Calculated properties

optB88-vdW//rev-vdW-DF2 run on CH3OH(ads) → CH3O(ads) + H(ads) on Ru(0001) at a C2H5 precoverage of 5.9 nm⁻², supercell area of 1.02 nm² (remark: the same calculation in rev-vdW-DF2 missed its lab check on clean surfaces' barriers) finished: activation energy from the adsorbed reactant = 0.87 eV, reverse reaction barrier with respect to separately adsorbed products = 1.19 eV, Ea,app (from the gas-phase reactant) = 0.48 eV
optB88-vdW//rev-vdW-DF2 run on RhF6* → RhF5* + F* on Rh(111) precovered with 9.9 Si/nm², supercell area of 1.01 nm² (remark: the same calculation in rev-vdW-DF2 missed its lab check on clean surfaces' barriers; an adsorbed state may be short-lived; it may split as it lands; further bonds break past the saddle) finished: activation energy from the adsorbed reactant = 0.04 eV
rev-vdW-DF2 run on CH3CH(CH3)OH(ad) → CH3C(CH3)OH(ad) + H(ad) on Mo(110) with toluene precoverage 1.1 nm⁻², supercell area of 1.75 nm² (remark: this method missed its lab check on clean surfaces' barriers) finished: activation energy from the adsorbed reactant = 0.86 eV
r²SCAN+rVV10//rev-vdW-DF2 run on CHCHCCHCH* dissociation into CHCHCCH* and CH* on Ir(100) (remark: the same calculation in rev-vdW-DF2 missed its lab check) finished: activation energy from the adsorbed reactant = 1.41 eV